DFT results

r2SCAN+U+rVV10 predicts that MgV2O5 in No. 63 has a shear modulus G of 40 GPa and a Young modulus of 108 GPa.
HSE predicts that bismuth(III) oxide in No. 114 has a formation energy from the elements of -1.10 eV/atom. In experiments on Bi2O3 (P21/c), the formation enthalpy is -578 kJ/mol (298 K).
r²SCAN gives BaGeSi in No. 198 a shear modulus G of 33 GPa and a Young modulus of 82 GPa.
HSE predicts that NaGe2N3 in No. 36 has a theoretical minimum direct band gap of 4.07 eV and a bandgap calculated with spin–orbit coupling (SOC) of 3.95 eV.